Calculated properties

[HSE06 ΔSCF] SiO2/Si(110) stack, O atom (bonded to 1 H at 1.00 Å and 2 Si at 1.74 Å; bonded to the added H; 2.6 Å into the amorphous SiO2 from the interface) at interstitial H (charge +1; 3.0 Å into the amorphous SiO2 from the interface) in a stack (remark: atoms' shifts narrowly missed their lab check; one small model of the interface): core-level O 1s binding-energy shift (relative to the same atom without the defect) = 3.63 eV
[binary-encounter-Bethe (BEB) theory on Hartree-Fock orbitals with an ωB97M-V threshold] gaseous GaMe(iPr), name: isopropyl(methyl)gallium (remark: not checked against measurements): electron-impact ionization rate coefficient (Maxwellian electrons, kT = 2 eV) = 8.6e-16 m³/s, electron-impact ionization rate coefficient (Maxwellian electrons, kT = 3 eV) = 4.6e-15 m³/s, electron-impact ionization rate coefficient (Maxwellian electrons, kT = 5 eV) = 2.3e-14 m³/s, electron-impact ionization rate coefficient (Maxwellian electrons, kT = 10 eV) = 1.1e-13 m³/s
[rev-vdW-DF2] one Pd atom on free-standing monolayer 1H-TaS2 with one S vacancy in the upper face (remark: the same calculation in r2SCAN+rVV10 missed its lab check): binding energy (at its deepest site, against the free atom, positive if bound) = 3.88 eV, energy relative to the free atom (at the transition state for passing through) = -1.37 eV, energy relative to bulk Pd (at its deepest site) = 0.15 eV, energy relative to bulk Pd (at the transition state for passing through) = 2.65 eV, energy relative to an adatom on the pristine sheet (at its deepest site) = -0.74 eV, energy relative to an adatom on the pristine sheet (at the transition state for passing through) = 1.76 eV
[r²SCAN+rVV10] α-cristobalite SiO2(101) slab bearing 4.9 single silanols (≡Si-OH) per square nanometer of surface, band of the Si-O stretch of OH bonded to Si (mixed with the motion of the slab's own bonds; one mode per cell) at the reacting site after the step O-H* + Ru(EtCp)(dmpd) → O-Ru(EtCp)* + Hdmpd (dmpd = 2,4-dimethylpentadienyl), lateral cell size 1.6 nm² (remark: not checked against measurements; the product may have lower forms): infrared intensity (per cell, field normal to the surface) = 55 km/mol
[transition-state theory on ωB97M(2)//PBE0-D3(BJ)] the gas-phase reaction Si(nPr)4 → SiH(nPr)3 + propene (remark: not checked against measurements): log10 of the high-pressure rate constant in s⁻¹ (200 °C) = -25.4, log10 of the high-pressure rate constant in s⁻¹ (300 °C) = -18.6, log10 of the high-pressure rate constant in s⁻¹ (400 °C) = -13.7
[DD-r²SCAN] GaN, F-for-N substitution, most stable geometry for each charge state (remark: not checked against measurements): transition level above valence band (+2/0) = 2.94 eV, pressure coefficient of the transition level's height above the valence band (+2/0) = -3 meV/GPa, pressure coefficient of the transition level's depth below the conduction band (+2/0) = 40 meV/GPa
[transition-state theory on optB88-vdW//r²SCAN+rVV10] bare W(110), Mo(CO)6 adsorbed on a full inhibitor layer of ethanol (bound by EtOH → C2H5O* + ½ H2; 6.7 per nm²), less one molecule per cell,, 1.48 nm² cell, gas at 10 Pa (remark: not checked against measurements; the reference layer relaxed to a lower form; with estimated vibrations): log10 of the equilibrium fractional coverage by the intact molecule, ignoring reactions (250 °C) = -9.4
[r²SCAN] ScAl7N8 (space group Cm), Mo interstitial, ordered phase of the alloy (remark: the spin is unsure; a lower state may be missing): local moment on the Mo atom (charge +3, in its PAW sphere) = 2.15 μB, local moment on the Mo atom (charge +2, in its PAW sphere) = 1.43 μB, local moment on the Mo atom (charge +1, in its PAW sphere) = 0.73 μB
[r²SCAN+rVV10] OH-covered a-InGaZnO4 with 6.9 OH nm⁻², reaction O-GaMe2* + H2O → O-GaMe(OH)* + CH4 (co-reactant's ligand exchange; following O-H* + GaMe3 → O-GaMe2* + CH4; the grafted Ga is bonded to two O of the surface), 1.16 nm² slab cell (remark: this method missed its lab check on barriers; a lower path may exist; one patch of a glass that a learned potential made; other bonds change too; the barrier may be largely the molecule's release from another site): activation barrier (from the adsorbed state) = 1.43 eV, transition-state energy (relative to the separated reactants) = 0.39 eV, reverse barrier (from the adsorbed products) = 1.48 eV
[r²SCAN+rVV10//rev-vdW-DF2] H transfer from adsorbed N2H4 to adsorbed acac, giving Hacac* + NH2NH*, on Rh(111), Hacac: acetylacetone (enol), acac: acetylacetonate (remark: not checked against measurements; the slab's lower magnetic state isn't used): reaction energy (each species adsorbed separately) = -0.32 eV
[r²SCAN-D4//ωB97X-D3(BJ)] the gas-phase dissociative electron attachment e⁻ + ZrCl2(OiPr) → ZrCl2 + OiPr⁻ (remark: not checked against measurements): thermochemical threshold energy at 0 K = 3.52 eV
[ωB97M-V//PBE0-D3(BJ)] gas-phase reaction Hf(OMe)4 + H2S → Hf(OMe)3(SH) + MeOH (remark: not checked against measurements; the saddle lies below the separated products; the barrier from the reactants' complex may be much higher): activation enthalpy at 298 K (one step, from separated reactants) = 14.0 kJ/mol, Gibbs energy of activation at 298 K and 1 bar (one step, from separated reactants) = 57 kJ/mol, Gibbs energy of activation at 500 K and 1 bar (one step, from separated reactants) = 85 kJ/mol, Gibbs energy of activation at 700 K and 1 bar (one step, from separated reactants) = 112 kJ/mol
[transition-state theory on rev-vdW-DF2//r²SCAN+rVV10] InAs(001)-β2(2×4), clean, reaction AsH3(g) → AsH2* + H* (dissociative adsorption) at the two atoms of one dimer (bare As and bare As), top-layer dimer, 2.96 nm² cell (remark: r2SCAN+rVV10 missed its lab check on barriers; the saddle may be that of another motion): log10 of the rate of crossing the barrier in s⁻¹ (from the gas at 1 Torr, per free site, 400 °C) = -2.1, log10 of the rate of crossing the barrier in s⁻¹ (from the gas at 1 Torr, per free site, 550 °C) = -1.1, log10 of the rate of crossing the barrier in s⁻¹ (from the gas at 1 Torr, per free site, 700 °C) = -0.3, log10 of the rate constant of crossing the barrier in s⁻¹ (from an intermediate, 400 °C) = 3.5, log10 of the rate constant of crossing the barrier in s⁻¹ (from an intermediate, 550 °C) = 5.2, log10 of the rate constant of crossing the barrier in s⁻¹ (from an intermediate, 700 °C) = 6.4
[r²SCAN-D4//ωB97X-D3(BJ)] the gas-phase dissociative electron attachment e⁻ + Mo(CO)2(N2) → Mo(CO)2⁻ + N2 (remark: not checked against measurements): thermochemical threshold energy at 0 K = 0.12 eV
[ωB97X-D3(BJ)] gaseous Mg(OEt)2⁺, doublet, cation of: diethoxomagnesium: shortest Mg-O distance (center to ligand) = 1.721 Å, longest Mg-O distance (center to ligand) = 1.955 Å, O-Mg-O angle = 172 degrees
[transition-state theory on HSE06-D3(BJ)//r²SCAN+rVV10] amorphous HfO2 film surface with an areal OH density of 6.7/nm², reaction MoOF4 → MoOF3* + F*, A = 1.19 nm², P = 10 Pa (remark: r2SCAN+rVV10 missed its lab check on sticking probabilities; a higher saddle may lie on the way; one patch of a glass that a learned potential made; other bonds change too): log10 of the reverse rate constant in s⁻¹ (250 °C) = 8.9
[r²SCAN ΔSCF on HSE06 geometries] Si3N4/Si(001) stack, Si atom (bonded to 4 Si at 2.32 to 2.37 Å; 3.2 Å from the defect's centre; 7.9 Å into the Si from the interface) at interstitial H (charge +1; 8.3 Å into the Si from the interface) in a stack (remark: atoms' shifts narrowly missed their lab check; one small model of the interface; the frozen core made Si's shifts 12% too large in test molecules): core-level Si 2p binding-energy shift (relative to the same atom without the defect) = 0.42 eV
[rev-vdW-DF2//r²SCAN+rVV10] (2×1)-reconstructed Si(100) carrying one F on every dimer atom, etch step (*Si)SiF3 + F(g) → *Si• + SiF4(g) (F• breaking the last Si-Si back bond; once the site has reacted with 2 F2; Ge in place of one of the site's Si neighbours), lateral cell area of 1.18 nm² (remark: not checked against measurements): reaction energy (from the separated reactants to the separated products) = -4.43 eV
[PBE0-D3(BJ)//ωB97X-D3(BJ)] gaseous Te(tBu)⁺, triplet, cation of: (tert-butyl)tellurium (remark: the singlet is spin-contaminated, so the true gap is probably about twice this): electronic energy of the singlet relative to the triplet = 0.36 eV
[HSE06] F interstitial in 1:3:6 (In:Ga:Zn) amorphous In-Ga-Zn oxide, fluoride when the charge is -1, F bridging Ga, Zn and Zn at 1.95, 2.21 and 2.33 Å respectively, Fermi level at the CB minimum, chemical potential set by ½F2 (remark: a learned potential made the glass; not checked against measurements; one site in one model): formation energy (charge -1) = -3.47 eV
[LC-ωPBE] an N dangling bond (backed by three Ga) near the interface of Si3N4 on the polar faces of GaN, 0.8 Å into the GaN from interface 2, the N face, (000-1), of GaN against Si3N4, total charge 0, reaction: N• + H2 → N-H + H (remark: one path at one site in one model; the released atom ends up bonded, not free; the reactants have a lower arrangement; not checked against measurements): forward barrier = 0.19 eV
[r²SCAN] Ru, Ge at a substitutional site (remark: the same calculation in PBEsol missed its lab check): relaxation volume = 0.9 Å³, slope of the formation energy with tensile biaxial strain in the (001) plane = 2 meV/%, slope of the formation energy with tensile strain under uniaxial stress along [100] = 1 meV/%
[PBEsol] θ-TaN (space group P-6m2), Si on Ta's site next to a vacancy of Ta, in the lowest form on its migration path (remark: not checked against measurements): relaxation volume = -4.7 Å³, local moment on the solute = 0.0 μB, change in the total moment from the defect = 0.0 μB
[r²SCAN+rVV10//rev-vdW-DF2] atomic I adsorbed on Si-terminated CoSi2(111) precovered with 16.1 Si per nm², simulation cell of 1.12 nm² in the surface plane (remark: the same calculation in rev-vdW-DF2 missed its lab check on clean surfaces): adsorption energy (negative if bound) = -2.65 eV, change in adsorption energy from the clean surface (positive if weaker) = -0.01 eV
[r²SCAN-D4//ωB97X-D3(BJ)] gaseous ZrF, name: zirconium monofluoride (remark: not checked against measurements): anion vertical detachment energy = 0.93 eV
[transition-state theory on optB88-vdW//r²SCAN+rVV10 (no better than guessing on published processes)] bare Ru(0001) vs. a-HfO2 (6.7 OH/nm²), initial uptake of trichloro(cyclopentadienyl)hafnium with no inhibitor, p_precursor = 10 Pa (remark: r2SCAN+rVV10 missed its lab check on sticking probabilities; first steps on ideal surfaces, not a film's selectivity; one patch of a glass that a learned potential made; this approach missed its lab check on selectivity; uptake on HfO2 may be too high; uptake on Ru(0001) may be too high): log10 of the uptake rate on Ru(0001) over that on HfO2 (150 °C) = 0.0, log10 of the uptake rate on Ru(0001) over that on HfO2 (250 °C) = 0.0, log10 of the uptake rate on Ru(0001) over that on HfO2 (350 °C) = 0.0
[transition-state theory on optB88-vdW//r²SCAN+rVV10 (no better than guessing on published processes)] bare W(110) vs. a-SiO2 (4.1 OH/nm²), initial uptake of (benzene)(1,3-cyclohexadiene)ruthenium with no inhibitor, p_precursor = 10 Pa (remark: r2SCAN+rVV10 missed its lab check on sticking probabilities; first steps on ideal surfaces, not a film's selectivity; one patch of a glass that a learned potential made; the limits are for a further step that takes 1 s or no time; the slab has a lower form; this approach missed its lab check on selectivity; uptake on SiO2 may be too low; uptake on W(110) may be too high): lower limit of log10 of the uptake rate on W(110) over that on SiO2 (150 °C) = 0.0, lower limit of log10 of the uptake rate on W(110) over that on SiO2 (250 °C) = 0.6, lower limit of log10 of the uptake rate on W(110) over that on SiO2 (350 °C) = 1.3, upper limit of log10 of the uptake rate on W(110) over that on SiO2 (150 °C) = 1.1, upper limit of log10 of the uptake rate on W(110) over that on SiO2 (250 °C) = 4.5, upper limit of log10 of the uptake rate on W(110) over that on SiO2 (350 °C) = 6.9
[PBE0-D3(BJ)/SMD//B3LYP-D4] Ge–N bond breaking by HF2⁻(aq) in the Ge(OH)3-NH2 cluster model of an oxidized Ge nitride surface, 3 added explicit waters, c(etchant) = 1 mol/L, along the associative path (remark: this method missed its lab check): Gibbs energy barrier at 25 °C (largest rise from the reactants or any minimum reached first) = 32.0 kJ/mol, log10 of the Eyring rate per bond in s⁻¹ (25 °C, 1 mol/L of etchant) = 7.2
[r²SCAN+rVV10] parallel bilayer of GaSe-type AlTe on InSe in AbbA CaaC stacking, atomic planes listed from the bottom, A/B/C for anions, layers strained to share one in-plane unit cell (remark: not checked against measurements): energy relative to AbbA BccB stacking = 2.12 meV per unit cell, interlayer spacing between the facing atomic planes = 3.357 Å, electrostatic potential step (vacuum above minus below) = 117.9 mV, interlayer shear mode of rigid layers = 12.5 cm-1, interlayer breathing mode of rigid layers = 23.0 cm-1, electron transfer from the lower layer to the upper = -3.17 ×10¹² cm⁻²
[LAK on r²SCAN geometries] amorphous In-Ga-Zn oxide (In:Ga:Zn = 3:1:2), In atom (bonded to 4 O at 2.04 to 2.14 Å), defect-free, quenched sample 5 (remark: such values missed their lab check, which had only other elements; a learned potential made the glass; the sign means little, as η is near 1): quadrupole coupling C_Q of ¹¹⁵In = 284 MHz
[RPBE] O at the Mo(110)/TiN(111) coincidence interface with Ti-terminated TiN, A = 0.98 nm² per solute, coincidence lattice of 14:13 surface meshes, azimuthal rotation 0.8°, TiN strained by 0.2% and -2.7% (remark: not checked against measurements; an idealized interface, with no sites tried inside the TiN): segregation energy from an interstitial site in bulk Mo (negative if bound) (most stable site) = -3.02 eV
[ωB97M-V//PBE0-D3(BJ)] gas-phase reaction Co(CO)2(NO)(PEt3) → Co(CO)(NO)(PEt3) + CO (remark: this method missed its lab check; the functionals disagree widely; spin-contaminated): bond dissociation enthalpy at 298 K = 125.2 kJ/mol, Gibbs energy of reaction at 298 K and 1 bar = 75 kJ/mol, Gibbs energy of reaction at 500 K and 1 bar = 40 kJ/mol, Gibbs energy of reaction at 700 K and 1 bar = 5 kJ/mol